Calculated properties

The band of the Se-H stretch of weakly hydrogen-bonded SeH bonded to Si (one mode per cell) at the reacting site after the step H2Se(g) → SeH* + H* (at the two atoms of one dimer (bare Si and bare Si)) on (001) face of silicon (2×1 structure, rest of the surface covered with Cl) (in-plane cell area of 2.4 nm²) was studied in r2SCAN+rVV10 (remark: the product may have lower forms; rough for a hydrogen-bonded group), where its Morse-estimated fundamental ν_01 equals 2293 cm^-1.